Computed values

BaSrSiSe₄ (space group P2₁/m, no. 11) was studied in r2SCAN+rVV10, where its electric field gradient (EFG) V_zz at barium nuclei equals 4.15 ×10²¹ V/m², its (V_xx − V_yy)/V_zz at the Ba site equals 0.53, its absolute value of eQV_zz/h at the barium nucleus equals 23.7 MHz, its highest Ba NQR frequency equals 12.4 MHz, its electric field gradient (EFG) V_zz at strontium nuclei equals -3.39 ×10²¹ V/m² and its (V_xx − V_yy)/V_zz at the Sr site equals 0.83. K₂Hf₂S₅ (space group C2/c, no. 15) was studied in hybrid DFT (HSE06), where its calculated band gap E_g equals 3.07 eV. Nb₆Ru₂Al (space group C2/m, no. 12) was studied in DFT (r2SCAN), where its unscreened plasma energy of the conduction electrons equals 4.19 eV, its lowest principal unscreened plasma frequency equals 3.37 eV, its lowest plasmon energy ħω_pl equals 14.59 eV, its LSPR quality factor −ε′/ε″ (λ = 633 nm) equals 0.11, its solar absorptivity of the opaque material equals 35 % and its VLT (10 nm film) equals 14 %. Within r2SCAN+rVV10, LaCu2Sb2O4Se2 (space group I4/mmm) is found to have a CIELAB lightness of 56, a redness (a*) of -4, a CIELAB b* of 1 and a CIELAB chroma of 4. PuOBr₂ (space group Immm, no. 71) was studied in r2SCAN+rVV10, where its electron effective mass along a equals 1.3 mₑ and its electron effective mass m_e* along the b direction equals 12 mₑ. Within r2SCAN+U, FeRhTeO6 (space group P42nm) is found to have a Fe-projected spin moment magnitude from a calculation with spin-orbit coupling of 3.98 μB. CsTl₃In₂I₆ (space group C2/m, no. 12) was studied in r2SCAN+rVV10, where its 5p orbital population per Cs atom (occupied states) equals 6.0, its band center ε_5p − E_VBM of occupied Cs states equals -8.13 eV, its 6s orbital population per Tl atom (occupied states) equals 2.0, its band center ε_6s − E_VBM of occupied Tl states equals -4.52 eV, its 6p orbital population per Tl atom (occupied states) equals 0.9 and its 5s orbital population per In atom (occupied states) equals 2.0. Within DFT (r2SCAN), La₂Ir₂Si (space group C2/c, no. 15) is found to have a shortest Ir–Si bond length of 2.48 Å and a shortest La–Ir bond length of 3.03 Å. Y₂GeP (space group Cmcm, no. 63) was studied in DFT (r2SCAN), where its real relative permittivity (n² − k²) at 633 nm equals 5.7 and its imaginary dielectric function ε_2(633 nm) equals 11. Within r2SCAN+U, LiMoO₂ (space group C2/m, no. 12) is found to have a maximum spin moment within an atomic sphere of 1.69 μB. Within DFT (r2SCAN), Ca₃Pd₄Ga₂ (space group C2/m, no. 12) is found to have an electric field gradient (EFG) V_zz at gallium nuclei of 9.25 ×10²¹ V/m², a (V_xx − V_yy)/V_zz at the Ga site of 0.21, an absolute value of eQV_zz/h at the gallium nucleus of 38.2 MHz and a highest Ga NQR frequency of 19.3 MHz. Within r2SCAN+U, KCrH2F6 (space group C2/c) is found to have an effective mass of electrons of 37.00 mₑ. Within hybrid DFT (HSE06), TlLaP₂Se₆ (space group P2₁/c, no. 14) is found to have a calculated minimum direct energy gap of 2.69 eV, a calculated band gap with SOC of 2.55 eV and a calculated minimum direct band gap with spin-orbit coupling of 2.65 eV. Mg₂TaN₃ (space group Cmc2₁, no. 36) was studied in DFT (r2SCAN), where its shear modulus equals 57.5 GPa, its modulus of elasticity equals 150 GPa, its Poisson's ratio ν equals 0.31, its density equals 5.70 g/cm^3, its bulk modulus equals 126 GPa and its elastic anisotropy (universal index) equals 0.66. As₂Se₂Cl (space group P1̄, no. 2) was studied in r2SCAN+rVV10 shifted to the HSE06 gap, where its n at 589 nm along the indicatrix axis 11° from the crystallographic c axis equals 2.79, its principal refractive index at 589 nm (27° from a) equals 3.02 and its refractive index n at 36° from [010] (λ = 589 nm) equals 3.23. Within DFT (r2SCAN), La₆Mg₂₃Bi (space group Fm3̄m, no. 225) is found to have a plasma frequency ω_p of 1.91 eV, a root-mean-square Fermi velocity of 2.36 ×10⁵ m/s and a ρ·λ of 36.5 ×10⁻¹⁶ Ω m².